Computed values

| Formula | Space group | System | Method | Remark | Result |
|---|---|---|---|---|---|
| orthorhombic Fe1 Ni1 O5 P1 | Pnma, no. 62 | at a temperature of 300 K | r2SCAN+U | - | frequency below which heat is carried (50%) 67 cm-1; frequency below which heat is carried (90%) 199 cm-1 |
| Ca4RhO6 | R-3c | - | r2SCAN meta-GGA | - | rms displacement along one axis at 298 K (Ca) 0.080 Å; rms displacement along one axis at 298 K (Rh) 0.058 Å; rms displacement along one axis at 298 K (O) 0.085 Å |
| rhombohedral caesium iodate | R3m, no. 160 | - | r2SCAN meta-GGA | - | refractive indices for light polarised (across c) 1.824; refractive indices for light polarised (along c) 1.709 |
| RbCa2Ta3O10 | P4/mmm | holes | HSE06 + SOC | - | Seebeck coefficient at 300 K (doping 1e+18 per cm³) 753 μV/K; Seebeck coefficient at 300 K (doping 1e+19 per cm³) 554 μV/K; Seebeck coefficient at 300 K (doping 1e+20 per cm³) 355 μV/K; Seebeck coefficient at 300 K (doping 1e+21 per cm³) 152 μV/K |
| rhombohedral BaCaS2 (barium calcium sulfide) | R-3m, no. 166 | - | r2SCAN+rVV10 | - | rms displacement along one axis at 298 K (Ba) 0.094 Å; rms displacement along one axis at 298 K (Ca) 0.097 Å; rms displacement along one axis at 298 K (S) 0.096 Å |
| Cs2CaPu3O12 | P-1 | - | r2SCAN meta-GGA | has imaginary modes | most imaginary phonon frequency -52 cm-1; highest phonon frequency 845 cm-1; highest longitudinal phonon frequency at gamma 796 cm-1 |
| orthorhombic ZnAlCrS4 (zinc aluminum chromium sulfide) | Imma, no. 74 | - | r2SCAN and PBEsol+U | - | electronic permittivity 7.90; ionic permittivity 3.75; refractive index 2.81; birefringence 0.102; reflectance below the gap 0.226; electronic polarisability 20.8 Å³ per formula unit |
| BiGa2AlSe6 | C2/c | - | r2SCAN+rVV10 | - | rms displacement along one axis at 0 K (Bi) 0.040 Å; rms displacement along one axis at 0 K (Ga) 0.048 Å; rms displacement along one axis at 0 K (Al) 0.055 Å; rms displacement along one axis at 0 K (Se) 0.048 Å |
| trigonal CdZnTe2 (cadmium zinc telluride) | P3m1, no. 156 | - | r2SCAN and r2SCAN+rVV10 | - | static dielectric constant 10.2 |
| orthorhombic Cs2Te2 (cesium telluride) | Pbam, no. 55 | - | r2SCAN+rVV10 | - | highest phonon frequency 174 cm-1; mean phonon frequency 68 cm-1; Debye temperature of the mean phonon frequency 131 K; widest phonon gap 71 cm-1; zero point energy 12.7 meV/atom; isochoric specific heat at 298 K 0.189 J/(g K) |
| trigonal C6 Fe1 N6 Sn2 | P-3, no. 147 | - | r2SCAN+rVV10 and r2SCAN | - | electron Frohlich coupling 4.23; electron polaron binding 149 meV; hole Frohlich coupling 4.59; hole polaron binding 162 meV; hole polaron mass 8.6 m_e; mean longitudinal polar phonon 33 meV |
| orthorhombic intermetallic MgNi2Bi4 | Cmcm, no. 63 | Ni 2p core level, reference: NiAl, in space group 221 | r2SCAN meta-GGA | - | binding energy from the Fermi level 852.50 eV; binding energy shift -0.30 eV; initial state part of the shift -0.21 eV; screening part of the shift -0.09 eV |
| monoclinic lithium tellurite | C2/c, no. 15 | free holes | HSE06 + SOC | - | highest power factor over relaxation time (300 K) 10 ×10¹⁰ W/(m K² s); highest power factor over relaxation time (600 K) 15 ×10¹⁰ W/(m K² s); highest power factor over relaxation time (900 K) 16 ×10¹⁰ W/(m K² s) |
| tetragonal Cd3BeS4 (cadmium beryllium sulfide) | I-42m, no. 121 | free holes | HSE06 + SOC | - | highest power factor over relaxation time (300 K) 17 ×10¹⁰ W/(m K² s); highest power factor over relaxation time (600 K) 51 ×10¹⁰ W/(m K² s); highest power factor over relaxation time (900 K) 78 ×10¹⁰ W/(m K² s) |
| rhombohedral SrCa8As6 (strontium calcium arsenide) | R-3, no. 148 | at a temperature of 600 K | r2SCAN+rVV10 | - | cubic forces at classical thermal displacements percent of harmonic 26; four phonon percent of heat carrying phonons scattering 12; tunnelling percent of conductivity 27 |
| orthorhombic S3 Sb4 Se3 | Pmc21, no. 26 | electrons as charge carriers | r2SCAN + SOC | The undoped crystal's own electrons and holes change the coefficient by 10 μV/K or more up to 10¹⁸ per cm³ at 900 K, and the second set's often at heavier doping and lower temperature too. Those values hang on the gap, and on giving electrons and holes the same relaxation time. r2SCAN usually makes a gap too narrow. HSE06 gives these bands a gap of 1.40 eV | Seebeck coefficient at 300 K (doping 1e+18 per cm³) -509 μV/K; Seebeck coefficient at 300 K (doping 1e+19 per cm³) -315 μV/K; Seebeck coefficient at 300 K (doping 1e+20 per cm³) -137 μV/K; Seebeck coefficient at 300 K (doping 1e+21 per cm³) -12 μV/K |